Computed values

According to DFT-LDA, MoSeTe [#164] has an atomic volume of 22 Å³ per atom.
According to r2SCAN meta-GGA, ZrMoN2 (zirconium molybdenum nitride) [#187] has a density of states N(E) averaged over approximately EF ± 0.2 eV of 0.451 states/eV per atom and a mean carrier speed at the Fermi energy of 2.653 10⁵ m/s.